DFT results

[r2SCAN meta-GGA] Nb (Im-3m), Cr on Nb's site at the top of the slip by 1/2[1-11] on (110): Bader charge of Cr (on the site nearest the fault plane) = -0.24 e, distance from Cr to its nearest atom (on the site nearest the fault plane) = 2.758 Å, Bader charge of Cr (far from the fault) = -0.20 e, distance from Cr to its nearest atom (far from the fault) = 2.842 Å, relaxation volume (far from the fault) = -3.8 Å³
[r2SCAN meta-GGA] NbB2 (P6/mmm), Cr on Nb's site: Bader charge of Cr = 1.10 e, magnetic moment of Cr = 2.71 μB, relaxation volume = -2.4 Å³, shortest Cr-B distance = 2.41 Å, shortest Cr-Nb distance = 3.10 Å
[r2SCAN meta-GGA] cubic Cu (Fm-3m), cleavage fracture on a (100) plane decorated with Cr_Cu substitutional defects, Cr in the uncleaved crystal, Cr areal density 3.92 nm⁻², i.e. 1 per 4 primitive 2D cells, uncharged cell, interlayer spacing 1.79 Å at the cut: Bader charge of Cr = 0.74 e, shortest Cr-Cu distance = 2.527 Å, magnetic moment of Cr = 3.20 μB, expansion normal to the sheet = 0.14 Å
[r2SCAN meta-GGA] cubic Pt (Fm-3m), Cr substituting for Pt at the (111) coherent twin boundary: Bader charge of Cr (on the site nearest the fault plane) = 1.20 e, distance from Cr to its nearest atom (on the site nearest the fault plane) = 2.748 Å, Bader charge of Cr (far from the fault) = 1.22 e, distance from Cr to its nearest atom (far from the fault) = 2.741 Å, relaxation volume (far from the fault) = -1.8 Å³
[r2SCAN meta-GGA] cubic Ru1 Ti1 (Pm-3m), Cr replacing Ru (CrRu): Bader charge of Cr = -0.49 e, magnetic moment of Cr = 0 μB, relaxation volume = -1.6 Å³, shortest Cr-Ti distance = 2.61 Å, shortest Cr-Ru distance = 3.07 Å